formula, symmetry, functional, electronic DOS in a window of about ±0.2 eV centered on the Fermi energy [states/eV per atom]
BaZn₂Si₂, I4/mmm, DFT-LDA, 0.197